First-principles data

At the r²SCAN level, Cd3ZnTe4 (Cm) (-3% biaxial strain in the (001) plane) (remark: doubtful) shows a strain-induced change in total energy of 12.21 meV/atom.

According to LDA, ordered Sn0.5Si0.5O2 (C2) (+1% biaxial strain parallel to (010)) has a strain-induced change in total energy of -0.018 meV/atom and a mean in-plane normal stress in the tension-positive convention of 0.231 GPa.

At the PBE+D3(BJ) level, ordered In0.25Ga0.75Te (P3m1) (+1% biaxial strain parallel to (0001)) shows a strain-induced change in total energy of 1.411 meV/atom and a mean in-plane normal stress in the tension-positive convention of 0.757 GPa.

At the rev-vdW-DF2 level, rhombohedral molybdenum disulfide (+1.5% biaxial strain parallel to (0001)) shows a strain-induced change in total energy of 6.469 meV/atom and a mean in-plane normal stress in the tension-positive convention of 3.861 GPa.

At the optB88-vdW level, HfSnS2Se2 (Cm) (+2.4% (001) biaxial strain, out-of-plane dimension fixed) shows a strain-induced change in total energy of 7.166 meV/atom and a mean in-plane normal stress in the tension-positive convention of 1.747 GPa.

At the CHGNet 0.3.0+D3(BJ) (machine-learned potential) level, RbZn4As3 (P4/mmm) ([110] axis strained uniaxially by -0.8%) shows a strain-induced change in total energy of 0.140 meV/atom and a uniaxial stress (+ tensile, − compressive) of -0.267 GPa.

At the PET-OMAD-S (machine-learned potential) level, a free-standing 2D crystal of SnO (tin monoxide) (+4% uniaxial strain along the shortest lattice vector) shows a strain-induced change in total energy of 0.198 meV/atom and a uniaxial stress as force per unit width (positive for tension) of 0.095 N/m.

According to EAM (force field), FeCoNi (I4mm) (-2% biaxial strain in the (100) plane) has a strain-induced change in total energy of 8.114 meV/atom and a mean in-plane normal stress in the tension-positive convention of -5.889 GPa.

According to r²SCAN, Sc3GaO6 (R3) (+3% biaxial strain in the (11-20) plane, other dimensions held) has a strain-induced change in total energy of 24.39 meV/atom and a mean in-plane normal stress in the tension-positive convention of 11.26 GPa.

At the GFN1-xTB (tight binding) level, brookite TiO2 (Pbca) (-1% uniaxial strain along [010]) shows a strain-induced change in total energy of 0.553 meV/atom and a uniaxial stress (+ tensile, − compressive) of -1.836 GPa.

According to MACE-MPA-0 (machine-learned potential), HfNi2Si2 (I4/mmm) ([001] axis strained by +2%, remaining dimensions unchanged) has a strain-induced change in total energy of 4.181 meV/atom and a uniaxial stress (+ tensile, − compressive) of 4.793 GPa.

At the PET-OMat-S (machine-learned potential) level, Li2Ag2Sn2Sb3As (Fmm2) (-2.4% (100) biaxial strain, out-of-plane dimension fixed) shows a strain-induced change in total energy of 9.520 meV/atom and a mean in-plane normal stress in the tension-positive convention of -2.457 GPa.

At the SevenNet-0 (machine-learned potential) level, Li2TaNbO6 (R-3) (+2% uniaxial strain along [1-100]) shows a strain-induced change in total energy of 2.414 meV/atom and a uniaxial stress (+ tensile, − compressive) of 3.531 GPa.

According to PET-OMAD-S+D3(BJ) (machine-learned potential), Cd3F2Br2Cl2 (Fmmm) ([010] axis strained uniaxially by +1%) has a strain-induced change in total energy of 0.382 meV/atom and a uniaxial stress (+ tensile, − compressive) of 0.444 GPa.

According to PET-OMat-S (machine-learned potential), CsYHgSe3 (Cmcm) (+2% biaxial strain parallel to (001)) has a strain-induced change in total energy of 3.705 meV/atom and a mean in-plane normal stress in the tension-positive convention of 0.875 GPa.

At the GGA-PBE level, high-temperature clinoenstatite (MgSiO3) (C2/c) (-0.75% biaxial strain in the (001) plane) shows a strain-induced change in total energy of 0.733 meV/atom and a mean in-plane normal stress in the tension-positive convention of -1.353 GPa.

According to PET-OMAD-S (machine-learned potential), WMoSi2C4 (P3m1) (-0.5% biaxial strain parallel to (0001)) has a strain-induced change in total energy of 0.719 meV/atom and a mean in-plane normal stress in the tension-positive convention of -1.986 GPa.

According to GGA-PBE, InGa2AlO6 (R3) (+0.5% biaxial strain parallel to (0001)) has a strain-induced change in total energy of 0.583 meV/atom and a mean in-plane normal stress in the tension-positive convention of 2.073 GPa.

At the PET-OMat-S (machine-learned potential) level, TiAl (P-6m2) (-1% biaxial strain in the (0001) plane) shows a strain-induced change in total energy of 2.054 meV/atom and a mean in-plane normal stress in the tension-positive convention of -2.016 GPa.

At the rigid-ion Morse (force field) level, ZrSi3O8 (Fmm2) ([001] axis strained uniaxially by -3%) shows a strain-induced change in total energy of 4.431 meV/atom and a uniaxial stress (+ tensile, − compressive) of -2.099 GPa.

At the PET-MAD-S 1.6 (machine-learned potential) level, Ca3SiGe5 (R3) (-0.8% biaxial strain in the (0001) plane) shows a strain-induced change in total energy of 1.195 meV/atom and a mean in-plane normal stress in the tension-positive convention of -1.069 GPa.

At the MACE-MPA-0 (machine-learned potential) level, MgCd2PAs (P3m1) ([11-20] axis strained uniaxially by +3.6%) shows a strain-induced change in total energy of 2.255 meV/atom and a uniaxial stress (+ tensile, − compressive) of 0.923 GPa.

According to rigid-ion Morse (force field), cubic SrSnO3 (Pm-3m) (+2% uniaxial strain along [111], other dimensions held) has a strain-induced change in total energy of 4.457 meV/atom and a uniaxial stress (+ tensile, − compressive) of 5.214 GPa.

According to CHGNet 0.3.0 (machine-learned potential), MgCdSTe (R3m) (+1% (11-20) biaxial strain, out-of-plane dimension fixed) has a strain-induced change in total energy of 2.121 meV/atom and a mean in-plane normal stress in the tension-positive convention of 1.041 GPa.